DFT results

formula & case & theory & remark & log10 of the rate constant of crossing the barrier in s⁻¹ (from the adsorbed state, 100 °C) & log10 of the rate constant of crossing the barrier in s⁻¹ (from the adsorbed state, 200 °C) & log10 of the rate constant of crossing the barrier in s⁻¹ (from the adsorbed state, 300 °C) & log10 of the rate constant of crossing the barrier in s⁻¹ (from the adsorbed state, 400 °C) \\
\hline
α-cristobalite SiO2(101) with 4.9 single silanols per nm² & reaction O-Mn(EtCp)* + HCOOH → O-Mn(O2CH)* + EtCpH (co-reactant's ligand exchange; following O-H* + Mn(EtCp)2 → O-Mn(EtCp)* + EtCpH; the grafted Mn is bonded to one O and one OH of the surface), 1.63 nm² cell & transition-state theory on r2SCAN+rVV10 & this method missed its lab check on barriers; the products lie above the transition state & 8.4 & 9.4 & 10.1 & 10.5 \\